First-principles data

Q: What does r²SCAN give for a (100)-oriented Al12Si surface in Im-3 (outermost layer 4 Al, subsurface Al4Si)?
A: The tensile surface stress averaged over directions is 1.4 N/m.

Q: What does r2SCAN with HSE06 band edges give for H in an interstitial position in schafarzikite-type MgO4Sb2?
A: The zero phonon line (hole capture at charge -1) is 2.47 eV, the relaxation energy (hole capture at charge -1) is 1.21 eV, the emission peak if radiative (hole capture at charge -1) is 1.26 eV and the emission width at 300 K (hole capture at charge -1) is 0.62 eV.

Q: What does r2SCAN with HSE06 band edges give for O5S2Tb2Ti2 in I4/mmm?
A: The p type limit above valence band is 0.37 eV and the n type limit below conduction band is -0.81 eV.

Q: What does HSE give for the complex formed by Zr replacing Al and C replacing O in α-alumina in R-3c (remark: C_O–Zr_Al(-3) has rearranged away from the named sites; the host may rearrange around C_O–Zr_Al(-3); another spin is within 0.1 eV)?
A: The net spin moment (charge -3) is 0 μB.

Task: estimate the r²SCAN result for a (110)-oriented BO2TeY surface in Cmc21 (outermost layer Te, subsurface Y).
Answer: outer atoms move out from slab middle (Te) 0.00 Å

Q: What does r2SCAN+rVV10 with HSE06 band edges give for Cd vacancy in Ag2CdSnSe3S in Cm (in the growth that favours it most)?
A: The formation energy with Fermi level at valence band top (charge 0) is 1.57 eV and the formation energy with Fermi level at valence band top (charge -2) is 2.25 eV.

Task: estimate the r2SCAN with HSE06 band edges result for a vacancy on the N sublattice in Mo2N7Sr5 in P-1 (Wyckoff site 2i, x = 0.47, y = 0.35, z = 0.42) (remark: further charges may be stable).
Answer: transition level above valence band (+1/0) 1.50 eV and transition level below conduction band (+1/0) 0.59 eV

Task: estimate the r²SCAN result for a (0001)-oriented FeNi3 surface in P63/mmc (outermost layer FeNi3, subsurface FeNi3).
Answer: tensile surface stress averaged over directions 2.4 N/m

Q: What does r2SCAN+rVV10 with HSE06 band edges give for F replacing S in S3SnZr in Pnma (growth environment most conducive to this defect, lattice site 4c (0.17, 0.25, 0.49))?
A: The formation energy with Fermi level at valence band top (charge +1) is -0.26 eV and the formation energy with Fermi level at valence band top (charge 0) is 1.24 eV.

Task: estimate the r2SCAN with HSE06 band edges result for an As-on-Ga antisite defect in As7Ga8Sb in F-43m (16e site (0.13, 0.13, 0.13)) (remark: further charges may be stable).
Answer: transition level above valence band (+2/+1) 0.19 eV, transition level below conduction band (+2/+1) 0.72 eV, transition level above valence band (+1/0) 0.56 eV and transition level below conduction band (+1/0) 0.35 eV

Task: estimate the HSE result for a (010)-oriented Al6O11Sr2 surface in Pnnm (outermost layer Sr, subsurface SrO2, from the bulk band edges).
Answer: ionization energy 5.3 eV

Q: What does HSE give for a vacancy on the Bi sublattice in Ba2Bi2Ca in Cmc21 (crystallographic site 4a located at 0, 0.18, 0.74)?
A: The transition level above valence band (+2/+1) is 0.49 eV, the transition level below conduction band (+2/+1) is 0.87 eV, the transition level above valence band (+1/0) is 1.31 eV and the transition level below conduction band (+1/0) is 0.05 eV.

Q: What does r²SCAN give for the (31-4) surface of Ce5C6Br3 in C2/m (ending in 2 Ce over CeC6Br3)?
A: The work function is 2.7 eV.

Task: estimate the r²SCAN result for a (011)-oriented Co4Ni3 surface in Immm (outermost layer a half-occupied layer of Ni, subsurface Ni and Co).
Answer: work function 4.6 eV

Q: What does HSE give for the complex formed by Cd replacing Ga and As replacing N in GaN (gallium nitride) (remark: As_N–Cd_Ga can rearrange into a lower defect; shallow levels aren't counted)?
A: The lowest stable charge is -1 e.

Q: What does r2SCAN with HSE06 band edges give for F replacing S in MgSSeZn in P3m1 (in the growth environment that most promotes this defect)?
A: The formation energy with Fermi level at valence band top (charge +1) is -0.40 eV and the formation energy with Fermi level at valence band top (charge -1) is 4.62 eV.

Q: What does r²SCAN give for a disordered solid solution of Sc0.5Ga0.5TaO4 in P2/c?
A: The mixing energy is 9.4 meV/atom, the interaction parameter is 0.227 eV per shared site, the density is 7.52 g/cm³ and the volume above Vegard's law is 0.1 %.

Q: What does HSE give for a Ca-on-W antisite defect in Ca3WO6 (tricalcium tungstate) in R-3 (3b site (0, 0, 0.5))?
A: The transition level above valence band (0/-3) is 2.46 eV, the transition level below conduction band (0/-3) is 2.42 eV, the transition level above valence band (-3/-4) is 2.97 eV and the transition level below conduction band (-3/-4) is 1.91 eV.

Q: What does HSE give for Mg on Al's site next to S on N's site in wurtzite AlN in P63mc?
A: The net spin moment (charge +1) is 1 μB and the net spin moment (charge 0) is 0 μB.

Task: estimate the r2SCAN with HSE06 band edges result for Fe replacing Zn in As4BeGe2Zn in I-4.
Answer: zero phonon line (hole capture at charge -1) 0.78 eV, relaxation energy (hole capture at charge -1) 0.09 eV, emission peak if radiative (hole capture at charge -1) 0.70 eV and emission width at 300 K (hole capture at charge -1) 0.16 eV

Q: What does r²SCAN give for a small electron polaron in BaGaHSn in P3m1 (remark: no self-trapped carrier was found)?
A: The trapping energy is 0.00 eV.

Q: What does r²SCAN give for the (10-1) face of SrO2 (strontium peroxide) in C2/c (outermost layer O, subsurface Sr, from the bulk band edges)?
A: The electron affinity is 1.2 eV.

Q: What does r2SCAN+rVV10 give for the (010) face of SnS (tin monosulfide) in Cmcm (outermost layer Sn, subsurface S)?
A: The surface energy is 0.1 J/m2.

Q: What does r²SCAN give for a (10-11)-oriented La5Sn3 surface in P63/mcm (outermost layer La, subsurface Sn)?
A: The outer atoms move out from slab middle (La) is -0.28 Å.